Simulation summary

| crystal | symmetry | case | functional | remark | result |
|---|---|---|---|---|---|
| TiV3C2P2 | P3m1 | - | TASK | - | density of states within about 0.4 eV of the Fermi energy 0.361 states/eV per atom |
| Pt₃Se₄Te₂ | - | ultrathin sheet | r²SCAN | - | lattice constant a 3.798 Å; lattice parameter b 19.72 Å; thickness between the outermost atoms 2.866 Å |
| Mn₂Pt₆Ni | Fmmm, #69 | - | HSEsol | not the ground state | calculated band gap Eg 0.0 eV |
| Hf₃Sn₂S₃Se₇ | P3m1, #156 | neutral vacant Se site (Va_Se) (site 5 of 7), 45-atom cell | r²SCAN+D3(BJ) | - | avg. 1NN radial relaxation around the defect (+ outward, − inward) 0.045 Å; largest atomic shift in the host crystal 0.562 Å |
| KV₂Br₆ | P3̄1m, #162 | - | HSE06 | - | largest atomic spin magnetic moment 2.379 μ_B |
| HfPdCuIn | F-43m | (110) surface, 13.6 Å film | GGA-PBEsol | - | WF 4.3 eV |
| ordered CdSe₀.₂₅S₀.₇₅ | Amm2, #38 | - | MACE-MPA-0 (machine-learned potential) | - | atomic volume 29 Å3/atom |
| KPtF6 | R-3m | (11-20) surface, 11.4 Å film | r²SCAN | - | average nearest-neighbor distance ⟨dNN⟩ 2.004 Å; film thickness (nucleus to nucleus) 10.24 Å; shortest interatomic contact 1.887 Å |
| Ba2VPO7 | Cm | neutral O vacancy (site 1 of 5), 33-atom cell | r²SCAN | - | total spin magnetic moment of the cell 2 μ_B; largest atomic spin magnetic moment 1.199 μ_B |
| Y₅Pd₄In(110) | P4/mmm, #123 | 9.9 Å film | r²SCAN | - | WF 3.2 eV |
| ordered Mg₂Si₀.₅Ge₀.₅ | P4/mmm, #123 | - | PET-OMat-S (machine-learned potential) | - | atomic volume 22 Å3/atom |
| MoRh₂ | Pnma, #62 | Pt replacing Rh (Pt_Rh) (site 1 of 2), 1 in 16 | HSE06 | - | density of states within about 0.4 eV of the Fermi energy 0.506 states/eV per atom |
| Cu3Au-type TiPt₃ | - | - | LDA | doubtful: the average over energy may be far from the value at the Fermi level itself, and can even change the other way | density of states within about 0.4 eV of the Fermi energy 0.756 states/eV per atom |
| ordered Zr₀.₅Ti₀.₅NbNi₂Si₄ | I4mm, #107 | - | GGA-PBEsol | - | density of states within about 0.4 eV of the Fermi energy 0.620 states/eV per atom; excess enthalpy over a mechanical mixture of P4mm TiNbNi₂Si₄ and P4mm ZrNbNi₂Si₄ 12.17 meV/atom |
| SrLaIr | P3m1, #156 | neutral La self-interstitial (Laᵢ), 27-atom cell, from the pure elements | HSE06 | doubtful: it includes the strain energy of another functional's geometry | defect formation enthalpy ΔHf 0.8 eV |
| CuZn₂Al | - | thin film exposing the (100) face, about 9 Å thick (on the ordered crystal's own axes) | MS-PBEl | doubtful | density of states within about 0.2 eV of the Fermi energy 0.280 states/eV per atom |
| HfMn₂(101̄0) | P6₃/mmc, #194 | 4.2 Å film | GGA-PBEsol | - | surface formation energy 2.8 J m-2 |
| Nb2CuCS2 | P3m1 | - | HSE06 | doubtful: it includes the strain energy of another functional's geometry | ΔHf -0.9 eV per atom |
| SrPdAg₄ | P6̄m2, #187 | Zn replacing Pd (Zn_Pd), 1 in 6 | r²SCAN | doubtful | density of states within about 0.4 eV of the Fermi energy 0.339 states/eV per atom |
| NaIBr₃(001) | P1̄, #2 | 16.1 Å film | N12-SX | - | calculated band gap Eg 2.7 eV |
| SrMg₆AlIn | P4mm, #99 | - | MACE-MPA-0 (machine-learned potential) | - | atomic volume 25 Å3/atom |
| ZrNiCuAl(112̄0) | P6̄m2, #187 | 4.1 Å film | HSE06 | - | density of states within about 0.2 eV of the Fermi energy 0.446 states/eV per atom |
| NbRu₂NiAl₂(010) | Amm2, #38 | 4.2 Å film | r²SCAN | - | surface formation energy 2.2 J m-2 |
| ordered Ga₀.₅Al₀.₅Sb | C222, #21 | - | r²SCAN | - | density of states within about 0.4 eV of the Fermi energy 0.345 states/eV per atom |